CoNi5Ir6 [Immm] by DFT-r2SCAN → DOS at the Fermi level 0.81 per eV per atom
Ca2GaGe2 [P4/mbm] by DFT-r2SCAN → DOS at the Fermi level 0.39 per eV per atom